PBEsol run on perovskite BaTiO3 with 6 Ca for Ba and 6 Zr for Ti in 8 formula units, one quasi-random cell, stress-free (remark: not checked against measurements; the perovskite cell's tilts and polarity may come from its cation order) finished: excess energy over a mechanical mixture of 0.25 perovskite BaTiO₃ and 0.75 perovskite CaZrO₃ = 129.7 meV per formula unit